Simulation summary

Formula & Symmetry & System & Functional & Remark & Result & experiment \\
\hline
O4 Ti1 V1 & No. 119 & -3.6% uniaxial strain along [001], other dimensions held & PBE & doubtful: the average over energy may be far from the value at the Fermi level itself, and can even change the other way & density of states within about 0.2 eV of the Fermi energy 0.512 states/eV per atom; spin polarization near E_F 90.89 % & - \\
Ag1 Pb3 & No. 139 & -0.75% biaxial strain in the (100) plane & EAM (force field) & - & energy relative to the unstrained structure 0.206 meV atom⁻¹; average in-plane stress (σ_xx + σ_yy)/2 (tensile > 0) -0.172 GPa & - \\
Cs2Na2Sb2O5 & Cm & +2% biaxial strain in the (010) plane, other dimensions held & PBE+D4 & - & calculated E_g^dir 2.833 eV & - \\
ordered MgS0.5Se0.5 & No. 8 & - & PET-OMat-S (machine-learned potential) & - & volume 25 Å^3/atom & - \\
CdHgZnS3 & P3m1 & -1% biaxial strain in the (0001) plane & PBE+D3(BJ) & - & energy relative to the unstrained structure 1.481 meV atom⁻¹; average in-plane stress (σ_xx + σ_yy)/2 (tensile > 0) -0.973 GPa & - \\
Co2 Ru1 Si1 & No. 225 & on the lattice of Co2FeSi & LDA & - & density of states within about 0.2 eV of the Fermi energy 1.569 states/eV per atom; ⟨v_F⟩ 1.650 10⁵ m/s; spin polarization near E_F -58.44 %; largest atomic spin magnetic moment 0.944 μ_B & - \\
copper(I) iodide & No. 156 & +1% biaxial strain in the (0001) plane & PBE+D3(BJ) & - & electron band mass 0.21 m_0 & unstrained CuI (F-43m): electron mass 0.33 m_e (from emission band temperature shift, exciton-electron collision emission) \\
Bi1 Ca2 O6 Ta1 & No. 87 & - & LDA & - & harmonic mean of the directional hole effective masses 0.462 m_0 & - \\
Co3 Mo1 & No. 221 & on the lattice of NbCo3 & PET-OMat-S (machine-learned potential) & - & polycrystalline longitudinal sound velocity 5.827 km s⁻¹; S-wave velocity of the polycrystalline material 3.293 km s⁻¹; Debye temperature from elastic wave velocities 475.0 K & - \\
titanium orthosilicate & No. 65 & -1.5% biaxial strain in the (010) plane & PBEsol & - & volume 9 Å^3/atom & - \\
W4SeS7 & Cm & -0.8% biaxial strain in the (100) plane & PBE+D3(BJ) & - & a 25.13 angstrom; length of lattice vector b 3.144 angstrom; lattice constant c 5.442 angstrom; mass density 8.218 g/cm3; mean nearest-neighbor separation 2.412 angstrom; minimum first-shell distance around W 2.396 angstrom & - \\
Hf1 S3 Se1 Zr1 & No. 156 & +2% uniaxial strain along [0001], other dimensions held & GW (G0W0@PBE) & - & calculated E_g^dir 2.057 eV & - \\
diniobium carbide & No. 227 & - & PET-OMAD-S (machine-learned potential) & - & volume 14 Å^3/atom & - \\
Ba1 O6 Sc2 Zr1 & No. 123 & - & r2SCAN & - & formation enthalpy -3.2 eV per atom & - \\
Ag1 Cu2 Sn1 & No. 38 & +0.75% biaxial strain in the (100) plane & optB88-vdW & - & volume 16 Å^3/atom & - \\
CsCl-type potassium iodide & - & +2.4% biaxial strain in the (110) plane & PBEsol & - & total (electronic + ionic) dielectric constant 11 & unstrained KI (cubic, Fm-3m): static permittivity 5.1 \\